Calculated properties

Within PET-OMat-S (machine-learned potential), rhombohedral Al3GaP3Sb [R3m, no. 160] is found to have a bulk modulus of 69 GPa.
Within DFT (PBEsol), trigonal W3TaTi2 [P3m1, no. 156] is found to have a volume of 16 Å³ per atom.
Within hybrid DFT (HSE06), rhombohedral Cd3MgS2Se2 [R-3m, no. 166] is found to have a calculated band gap of 0.8 eV.
tetragonal SnVZr [I4/mmm, no. 139] was studied in PET-OMat-S (machine-learned potential) (remark: without LO-TO splitting), where its top optical phonon equals 268 cm⁻¹.
tetragonal GaAg2BaS4 [I-42m, no. 121] was studied in vdW-DF3-opt2, where its volume equals 23 Å³ per atom.
Within WC, orthorhombic AlFe [Imma, no. 74] (+2% (001) biaxial strain) is found to have a net moment of 1.0 μB per atom.
monoclinic Al8CdCaO14 [C2, no. 5] was studied in DFT (PBEsol), where its lowest optical phonon at the zone centre (negative if imaginary) equals 60.72 cm⁻¹, its mean electronic relative permittivity equals 2.983 and its long-wavelength refractive index (mean over directions) equals 1.727.
Within DFT (LDA), Ga7N3As4 [R3] is found to have a hole mass (harmonic mean over directions) of 0.740 m_e.
Within DFT (PBEsol), tetragonal AlGaN2 [P4/nmm, no. 129] (at 4 gigapascals) is found to have a volume of 9 Å³ per atom.
trigonal RhKTe2 [P-3m1, no. 164] was studied in DFT (PBEsol), where its mean electron mass equals 0.24 electron masses.
Within DFT (PBEsol), hexagonal Ti3Zr3Si2P [P-62m, no. 189] is found to have a lowest optical phonon at the zone centre (negative if imaginary) of 166.5 cm⁻¹, a resistivity from phonons at 300 K (in the basal plane) of 73.85 μΩ cm, a resistivity from phonons at 300 K (along c) of 16.33 μΩ cm, an electron-phonon coupling constant λ of 0.155 and an electrons' mean free path at 300 K of 9.462 nm.
Within TPSS, BaPdP [P63/mmc] (remark: doubtful) is found to have a density of states within about 0.2 eV of the Fermi level of 0.628 states/eV per atom.
Within PET-OMAD-S (machine-learned potential), trigonal Hg8Se5Te3 [P3m1, no. 156] is found to have an energy of formation of -0.2 eV per atom.
EuGe2-type BaSi2 (-1.5% (10-10) biaxial strain) was studied in SevenNet-0 (machine-learned potential), where its lowest optical phonon at the zone centre (negative if imaginary) equals 51.12 cm⁻¹.
Within r2SCAN+rVV10, orthorhombic ZrSc2N3 [Immm, no. 71] is found to have an energy of formation of -2.3 eV per atom.
AuGaSeTe [Cc] was studied in AM05 (remark: doubtful: it includes the strain energy of another functional's geometry), where its energy of formation equals -0.2 eV per atom.
rhombohedral SnCdPb3S5 [R3m, no. 160] (uniaxial strain ε = -0.5% along [0001]) was studied in DFT (PBEsol) (remark: without LO-TO splitting), where its top optical phonon equals 242 cm⁻¹.
Within hybrid DFT (HSE06), NiSn [P63/mmc] (+0.75% uniaxial strain along [0001]) is found to have a density of states within about 0.2 eV of the Fermi level of 0.398 states/eV per atom, a mean Fermi velocity of 9.369 10⁵ m/s, an energy relative to the unstrained cell of 0.357 meV/atom and a uniaxial stress, positive in tension of 1.023 GPa.
Within r2SCAN+SOC, tetragonal InLa2BaN [P4/mmm, no. 123] is found to have a volume of 29 Å³ per atom.
In the lab, AlAgO2 (P63/mmc) shows a = 2.896, c = 12.219 Å (2H, single crystal, X-ray diffraction). 2H-AlAgO2 was studied in DFT (r2SCAN), where its lattice constant a equals 2.880 Å, its lattice constant c equals 12.26 Å, its density equals 6.293 g/cm³ and its mean distance to the nearest neighbour equals 1.965 Å.
rhombohedral YKSe2 [R3m, no. 160] was studied in SCAN0, where its calculated smallest direct gap equals 4.774 eV.
orthorhombic SnInAg2Ba [Imm2, no. 44] was studied in PET-OMat-S (machine-learned potential), where its volume equals 28 Å³ per atom.
Rb2Cs2HgP2 [R-3m] was studied in DFT (PBEsol) (remark: doubtful), where its static permittivity equals 9.
tetragonal PbHgS2 [P-4m2, no. 115] was studied in WC, where its volume equals 30 Å³ per atom.